Computed values

compound & symmetry & case & method & remark & ionization energy [eV] \\
\hline
trigonal Cd₂ZnS₂Se & P3m1 & (112̄0) surface, 4.1 Å thick film & PBE & - & 5.95 \\
Sn2S3Se & Cm & sheet, 2 layers & PBE+D3(BJ) & doubtful & 6.13 \\